Simulation summary

K6OSe2 in P-3m1, trigonal
functional: DFT-PBEsol
threshold energy for strong absorption (10 per micrometer): 2.953 eV
reflectance R at λ = 589 nm: 14.72 %
index of refraction at 589 nm: 2.237
extinction coefficient k at 589 nm: 0.118
index of refraction at 193 nm: 1.157
extinction coefficient k at 193 nm: 1.282